Computed values

With r2SCAN ΔSCF on r2SCAN+rVV10 geometries, we obtain for a Br atom (bonded to Hf, and to 2 Cu of the surface; one of 2 alike) of intact adsorbed HfBr4 on bare Cu(111) (coverage 1.14 per nm²) (remark: its lab check passed, but had no case like this) a binding energy of the Br 3d5/2 photoemission line (zero at the Fermi level, calibrated using one measured line) of 69.03 eV.

Calculations on a Br atom (bonded to 3 F, and to O of the surface) of intact adsorbed BrF3 on hydroxylated α-Al$_2$O$_3$(0001) surface with 15.3 bridging OH groups per nm² (coverage 0.73 per nm²) with PBEsol ΔSCF on r2SCAN+rVV10 geometries (remark: its lab check passed, but had no case like this; less sure, as electrons probably drifted into a level that the hole pulls down) yield a Br 3d5/2 core-level binding energy (CLBE, from the surface's pre-adsorption vacuum level, aligned to one measured peak) of 77.78 eV.

Calculations on a Br atom (bonded to 3 Ru of the surface; one of 2 alike) of reacted SiBr4 (split into Br2Si (on O and Ru) and 2 × Br (on Ru)) on (2×2)-O/Ru(0001) (0.25 ML, hcp hollow) (coverage 0.99 per nm²) with r2SCAN ΔSCF on r2SCAN+rVV10 geometries (remark: its lab check passed, but had no case like this; other products may be lower) yield a binding energy of the Br 3d5/2 photoemission line (zero at the Fermi level, calibrated using one measured line) of 68.91 eV.